r²SCAN run on Pd₃Fe(112) surface (I4/mmm), Pd3Fe termination above Pd3Fe finished: Δz of surface Fe (positive away from the slab center) = -0.17 Å, Δz of surface Pd (positive away from the slab center) = 0.01 Å
r²SCAN run on cubic HfO2 (Fm-3m), (211) surface, ending in O (out of HfO2) over HfO (out of HfO2) and HfO2 finished: Δz of surface O (positive away from the slab center) = -0.07 Å
r²SCAN run on PuSn2 (I41/amd), (001) surface, ending in Sn over Pu finished: Δz of surface Sn (positive away from the slab center) = -0.16 Å
r²SCAN run on CuMg4O5 (C2/m), (401) surface, ending in O over CuMg4O3 finished: Δz of surface O (positive away from the slab center) = 0.04 Å
r²SCAN run on MoZr₅(100) surface (C2/m), Zr termination above Zr and ZrMo finished: Δz of surface Zr (positive away from the slab center) = -0.14 Å
r2SCAN+U run on Cr₂Cs₆O₇(102̄) surface (P2₁/c), CsO termination above Cs (remark: The ionisation energy lies outside the usual range, so it may be wrong) finished: Δz of surface O (positive away from the slab center) = -0.29 Å, Δz of surface Cs (positive away from the slab center) = -0.02 Å
r2SCAN+rVV10 run on BiCuBa(101̄2) surface (P6₃/mmc), CuBi termination above 2 Ba finished: Δz of surface Bi (positive away from the slab center) = 0.00 Å, Δz of surface Cu (positive away from the slab center) = -0.42 Å
r²SCAN run on Ti₂YO₅(010) surface (Pmmn), O termination above Ti finished: Δz of surface O (positive away from the slab center) = 0.11 Å
r2SCAN+rVV10 run on VS3 (P21/m), (10-3) surface, ending in S (out of VS) over S, S, V (out of VS) and VS finished: Δz of surface S (positive away from the slab center) = -0.03 Å
r²SCAN run on GdNaO₂(100) surface (I4₁/amd), GdNaO2 termination above GdNaO2 finished: Δz of surface Na (positive away from the slab center) = 0.10 Å, Δz of surface Gd (positive away from the slab center) = -0.10 Å, Δz of surface O (positive away from the slab center) = -0.04 Å
r²SCAN run on Ta₂C(110) surface (Pnnm), Ta termination above Ta and 2 C finished: Δz of surface Ta (positive away from the slab center) = -0.17 Å
r²SCAN run on Ga₂CuTi(001) surface (P4/mmm), a half-occupied layer of Ga termination above TiCu finished: Δz of surface Ga (positive away from the slab center) = -0.28 Å